DFT results

With phonons alone in PBEsol, at 300 K, we obtain for BaPd<sub>2</sub>P<sub>2</sub> in I4/mmm an electronic mean free path ℓ at T = 300 K of 4.8 nm. Calculations on MgTi<sub>4</sub>N<sub>5</sub> in I4/m with phonons alone in PBEsol, at 300 K yield an electronic mean free path ℓ at T = 300 K of 5.9 nm. With the Boltzmann equation for a metal (on r2SCAN's electron-phonon coupling, with PBEsol's spin-orbit correction), we obtain for Rh2Sn3 in P63/mmc an electronic mean free path ℓ at T = 300 K of 9.5 nm, an electron-phonon resistivity ρ<sub>e</sub>-ph at T = 300 K of 15.78 μΩ·cm, a line resistivity at 8 nm linewidth and 300 K (square cross-section, r2SCAN with any spin-orbit coupling correction) of 25.3 μΩ·cm, a Drude relaxation time at 300 K (r2SCAN, with any spin-orbit correction) of 11.4 fs, a resistivity anisotropy ρ<sub>max</sub>/ρ<sub>min</sub> (r2SCAN, with any spin-orbit correction) of 2.74 and a minimum over directions of the phonon-limited resistivity ρ at 300 K (r2SCAN, with SOC correction if any) of 12.44 μΩ·cm. With phonons alone in PBEsol, at 300 K, we obtain for cubic BaNbO<sub>3</sub> an electronic mean free path ℓ at T = 300 K of 18.4 nm. Calculations on Li<sub>2</sub>BaMg<sub>2</sub>Ge<sub>2</sub> in R-3m with phonons alone in PBEsol, at 300 K yield an electronic mean free path ℓ at T = 300 K of 12.3 nm. Calculations on Hf<sub>5</sub>CuSb<sub>3</sub> in P6<sub>3</sub>/mcm with the Boltzmann equation for a metal (on r2SCAN's electron-phonon coupling, with PBEsol's spin-orbit correction) yield an electronic mean free path ℓ at T = 300 K of 4.9 nm, an electron-phonon resistivity ρ<sub>e</sub>-ph at T = 300 K of 54.06 μΩ·cm, a line resistivity at 8 nm linewidth and 300 K (square cross-section, r2SCAN with any spin-orbit coupling correction) of 38.8 μΩ·cm, a Drude relaxation time at 300 K (r2SCAN, with any spin-orbit correction) of 11.3 fs, a resistivity anisotropy ρ<sub>max</sub>/ρ<sub>min</sub> (r2SCAN, with any spin-orbit correction) of 3.43 and a minimum over directions of the phonon-limited resistivity ρ at 300 K (r2SCAN, with SOC correction if any) of 28.51 μΩ·cm. With phonons alone in r2SCAN, at 300 K, we obtain for TiNbTc<sub>2</sub> in Fm-3m an electronic mean free path ℓ at T = 300 K of 8.9 nm and an electron-phonon resistivity ρ<sub>e</sub>-ph at T = 300 K of 10.10 μΩ·cm. Calculations on Ba2In7Ge in P-4m2 with phonons alone in PBEsol, at 300 K yield an electronic mean free path ℓ at T = 300 K of 7.7 nm. Calculations on In2AsS in P4/mmm with phonons alone in PBEsol, at 300 K yield an electronic mean free path ℓ at T = 300 K of 11.4 nm. Calculations on Nb5W in Cmmm with the Boltzmann equation for a metal (on r2SCAN's electron-phonon coupling, with PBEsol's spin-orbit correction) yield an electronic mean free path ℓ at T = 300 K of 3.4 nm, an electron-phonon resistivity ρ<sub>e</sub>-ph at T = 300 K of 18.88 μΩ·cm, a line resistivity at 8 nm linewidth and 300 K (square cross-section, r2SCAN with any spin-orbit coupling correction) of 20.6 μΩ·cm, a Drude relaxation time at 300 K (r2SCAN, with any spin-orbit correction) of 4.7 fs, a resistivity anisotropy ρ<sub>max</sub>/ρ<sub>min</sub> (r2SCAN, with any spin-orbit correction) of 1.49 and a minimum over directions of the phonon-limited resistivity ρ at 300 K (r2SCAN, with SOC correction if any) of 15.15 μΩ·cm. With phonons alone in PBEsol, at 300 K, we obtain for Sc<sub>2</sub>AsTe in P6<sub>3</sub>/mmc an electronic mean free path ℓ at T = 300 K of 7.9 nm. With phonons alone in r2SCAN, at 300 K, we obtain for Sc<sub>3</sub>S<sub>4</sub> in I4/mmm an electronic mean free path ℓ at T = 300 K of 9.3 nm and an electron-phonon resistivity ρ<sub>e</sub>-ph at T = 300 K of 25.62 μΩ·cm. Calculations on FeB-type TiSi with phonons alone in PBEsol, at 300 K yield an electronic mean free path ℓ at T = 300 K of 16.2 nm. With the Boltzmann equation for a metal (on r2SCAN's electron-phonon coupling, with PBEsol's spin-orbit correction), we obtain for La3NPb in No. 221 an electronic mean free path ℓ at T = 300 K of 3.8 nm, an electron-phonon resistivity ρ<sub>e</sub>-ph at T = 300 K of 44.09 μΩ·cm, a line resistivity at 8 nm linewidth and 300 K (square cross-section, r2SCAN with any spin-orbit coupling correction) of 56.5 μΩ·cm, a Drude relaxation time at 300 K (r2SCAN, with any spin-orbit correction) of 7.0 fs, a resistivity anisotropy ρ<sub>max</sub>/ρ<sub>min</sub> (r2SCAN, with any spin-orbit correction) of 1.00 and a minimum over directions of the phonon-limited resistivity ρ at 300 K (r2SCAN, with SOC correction if any) of 44.09 μΩ·cm. Calculations on Hf<sub>2</sub>ZnN in P6<sub>3</sub>/mmc with phonons alone in PBEsol, at 300 K yield an electronic mean free path ℓ at T = 300 K of 5.7 nm. With phonons alone in r2SCAN, at 300 K, we obtain for Zr<sub>2</sub>Ge in I4/mcm an electronic mean free path ℓ at T = 300 K of 8.9 nm and a r2SCAN electron-phonon resistivity at 300 K, SOC-corrected where applicable of 21.37 μΩ·cm. Calculations on NbMo<sub>3</sub> in Fm-3m with phonons alone in PBEsol, at 300 K yield an electronic mean free path ℓ at T = 300 K of 14.0 nm. Calculations on D019 Ti<sub>3</sub>Al with phonons alone in PBEsol, at 300 K yield an electronic mean free path ℓ at T = 300 K of 6.2 nm. With phonons alone in PBEsol, at 300 K, we obtain for Bi<sub>4</sub>Sb<sub>3</sub>Te in Pm an electronic mean free path ℓ at T = 300 K of 5.14 nm. With the Boltzmann equation for a metal (on r2SCAN's electron-phonon coupling, with PBEsol's spin-orbit correction), we obtain for ZrPt<sub>8</sub> in I4/mmm an electronic mean free path ℓ at T = 300 K of 6.0 nm, an electron-phonon resistivity ρ<sub>e</sub>-ph at T = 300 K of 18.63 μΩ·cm, a line resistivity at 8 nm linewidth and 300 K (square cross-section, r2SCAN with any spin-orbit coupling correction) of 25.7 μΩ·cm, a Drude relaxation time at 300 K (r2SCAN, with any spin-orbit correction) of 12.2 fs, a resistivity anisotropy ρ<sub>max</sub>/ρ<sub>min</sub> (r2SCAN, with any spin-orbit correction) of 1.21 and a minimum over directions of the phonon-limited resistivity ρ at 300 K (r2SCAN, with SOC correction if any) of 16.46 μΩ·cm. With the Boltzmann equation for a metal (on r2SCAN's electron-phonon coupling, with PBEsol's spin-orbit correction), we obtain for Ti<sub>2</sub>Ta<sub>3</sub>Mo<sub>4</sub> in P-3m1 an electronic mean free path ℓ at T = 300 K of 3.1 nm, an electron-phonon resistivity ρ<sub>e</sub>-ph at T = 300 K of 32.86 μΩ·cm, a line resistivity at 8 nm linewidth and 300 K (square cross-section, r2SCAN with any spin-orbit coupling correction) of 38.7 μΩ·cm, a Drude relaxation time at 300 K (r2SCAN, with any spin-orbit correction) of 6.4 fs, a resistivity anisotropy ρ<sub>max</sub>/ρ<sub>min</sub> (r2SCAN, with any spin-orbit correction) of 1.16 and a minimum over directions of the phonon-limited resistivity ρ at 300 K (r2SCAN, with SOC correction if any) of 29.86 μΩ·cm. Calculations on ScZrOs<sub>2</sub> in Fm-3m with phonons alone in PBEsol, at 300 K yield an electronic mean free path ℓ at T = 300 K of 22.3 nm. With phonons alone in PBEsol, at 300 K, we obtain for Ti<sub>5</sub>C<sub>3</sub>As<sub>2</sub> in R-3m an electronic mean free path ℓ at T = 300 K of 4.6 nm. Calculations on Ba3Cu3Si2 in R-3m with phonons alone in PBEsol, at 300 K yield an electronic mean free path ℓ at T = 300 K of 4.0 nm. Calculations on YThN<sub>2</sub> in P4/mmm with phonons alone in PBEsol, at 300 K yield an electronic mean free path ℓ at T = 300 K of 11.6 nm. With phonons alone in PBEsol, at 300 K, we obtain for KBi<sub>2</sub> in Fd-3m an electronic mean free path ℓ at T = 300 K of 5.5 nm. Experimentally, Zr2Si (I4/mcm) has a resistivity of 49.4 μΩ cm (tetragonal). Calculations on Zr<sub>2</sub>Si in I4/mcm with phonons alone in r2SCAN, at 300 K yield an electronic mean free path ℓ at T = 300 K of 9.9 nm and an electron-phonon resistivity ρ<sub>e</sub>-ph at T = 300 K of 20.45 μΩ·cm. With phonons alone in PBEsol, at 300 K, we obtain for Zr<sub>5</sub>Al<sub>2</sub>C<sub>3</sub> in R-3m an electronic mean free path ℓ at T = 300 K of 9.2 nm. With phonons alone in PBEsol, at 300 K, we obtain for LaY2Ge4 in Immm an electronic mean free path ℓ at T = 300 K of 7.2 nm. With phonons alone in PBEsol, at 300 K, we obtain for Pd<sub>5</sub>AlI<sub>2</sub> in I4/mmm an electronic mean free path ℓ at T = 300 K of 7.1 nm. With phonons alone in PBEsol, at 300 K, we obtain for Sc<sub>5</sub>GeS<sub>5</sub> in C2/m an electronic mean free path ℓ at T = 300 K of 12.9 nm. Calculations on LaNi<sub>2</sub>GeAs in P4/nmm with phonons alone in PBEsol, at 300 K yield an electronic mean free path ℓ at T = 300 K of 7.0 nm.